Simulation summary

| Compound | Space group | Case | Functional | Remark | Result |
|---|---|---|---|---|---|
| CdZn2Se3 | P3m1 | +1.5% uniaxial strain along [11-20], other dimensions held | PBE | - | hole mass (harmonic mean over directions) 0.240 m_e; energy relative to the unstrained cell 1.373 meV/atom; uniaxial stress, positive in tension 1.135 GPa |
| KAg2Cl3 | Immm | - | r2SCAN | doubtful | hole mass (harmonic mean over directions) 1.031 m_e |
| Ba2TiMnO6 | Fm-3m | - | PBE | not the ground state; doubtful | hole mass (harmonic mean over directions) 3.472 m_e |
| W2Mo2Se3Te5 | P3m1 | - | LDA | doubtful: the gap is so narrow that the bands may be inverted | hole mass (harmonic mean over directions) 0.715 m_e |